First-principles data

When PbZrO3 (R3c) is calculated with PET-OMAD-S (machine-learned potential), the elastic tensor component C44 is 49.96 GPa, the highest Γ-point phonon frequency of the simulation cell is 752.2 1/cm, the Voigt-Reuss-Hill Poisson ratio ν_VRH is 0.292, the isotropic aggregate VP is 4.742 km/s, the S-wave velocity of the polycrystalline material is 2.572 km/s and the θD from the mean sound velocity is 352.9 K.

We ran Stillinger-Weber (force field) on CdZn3Se2Te2 (Pm) (-3.6% biaxial strain in the (010) plane) and found that its V/N is 25.7 Å³/atom.

We ran BEEF-vdW on trimagnesium diphosphide (P-3m1, trigonal) and found that its wavenumber of the lowest-lying optical phonon at the Brillouin zone centre (negative if imaginary) is 134.7 1/cm.

We ran DFT-PBEsol on Ti2MoSn (P4/mmm) and found that its elastic tensor component C13 is 111.0 GPa, its elastic tensor component C33 is 221.0 GPa, its elastic tensor component C44 is 76.90 GPa, its Drude plasma energy ħω_p averaged over directions is 3.351 eV, its intraband plasma frequency ωp (E ∥ ab) is 3.209 eV and its Drude plasma frequency for light polarized along c is 3.619 eV.

When Ti2WAl3 (Cmmm) is calculated with DFT-PBEsol, the bulk modulus K is 143 GPa.

When ordered Cd0.25Mg0.75O (P-4m2, tetragonal) is calculated with DFT-PBEsol, the V/N is 12.9 Å³/atom.

When ordered Sc0.25Al0.5Ga0.25N (Pmm2, orthorhombic) is calculated with DFT-PBEsol, the ΔHf is -1.24 eV atom⁻¹.

When cupric sulfate (I-4, tetragonal) is calculated with r2SCAN+D4, the largest on-site spin moment is 0.717 μ_B. In experiments on CuSO4 (Pnma), the ordered moment is 0.83 μB (for Cu, 4.2 K).

When HgZn3S3Te (R3m) is calculated with Stillinger-Weber (force field), the V/N is 23.0 Å³/atom.

When Sr2CaPbTe4 (P2/m, monoclinic) (+1.5% uniaxial strain along [001]) is calculated with DFT-r2SCAN (remark: without LO-TO splitting), the maximum zone-center phonon frequency (no LO-TO splitting) is 173 1/cm.

When HfRuNiAl (F-43m, cubic) is calculated with DFT-PBEsol, the elastic tensor component C44 is 91.01 GPa, the Voigt-Reuss-Hill Poisson ratio ν_VRH is 0.371, the isotropic aggregate VP is 5.014 km/s, the S-wave velocity of the polycrystalline material is 2.274 km/s and the θD from the mean sound velocity is 313.7 K.

We ran DFT-HSE06 on Al7Sn3 (C2/m, monoclinic) and found that its computed energy band gap is 0.00 eV.

We ran GW (G0W0@PBEsol) on silver diphosphide (P2_1/c, monoclinic) and found that its computed energy band gap is 0.98 eV.

When AgCuGa2O4 (P-6m2, hexagonal) (at 1.5 GPa) is calculated with r2SCAN-L, the V/N is 11.5 Å³/atom.

We ran DFT-PBEsol on Zr5Te (C2/m, monoclinic) (remark: without LO-TO splitting) and found that its maximum zone-center phonon frequency (no LO-TO splitting) is 185 1/cm.

When Sc6YGaO12 (R-3) is calculated with HLE16, the CBM effective mass is 2.54 m₀.

We ran mBEEF on SrPdF6 (Fm-3m, cubic) (+3% biaxial strain in the (001) plane, other dimensions held) and found that its computed energy band gap is 2.84 eV.

We ran r2SCAN+rVV10 on La2MnO4 (I4/mmm, tetragonal) (remark: not the ground state) and found that its ΔHf is -3.19 eV atom⁻¹.

When Zr6IrPd (I4/mmm, tetragonal) is calculated with DFT-PBEsol, the ΔHf is -0.42 eV atom⁻¹.

When Sr3LaY3O9 (R3) is calculated with MVS, the CBM effective mass is 0.48 m₀.

We ran SevenNet-l3i5 (machine-learned potential) on LaPdAuAg (R3m) and found that its wavenumber of the lowest-lying optical phonon at the Brillouin zone centre (negative if imaginary) is 45.07 1/cm.

We ran r2SCAN+rVV10 on Fe3IrN (Pm-3m, cubic) and found that its V/N is 11.2 Å³/atom.

We ran DFT-PBEsol on MgCoSb (F-43m, cubic) and found that its V/N is 17.8 Å³/atom.

When Pd2Al3Sn (Pn-3m) is calculated with DFT-PBEsol, the S-wave velocity of the polycrystalline material is 2.534 km/s and the θD from the mean sound velocity is 322.3 K.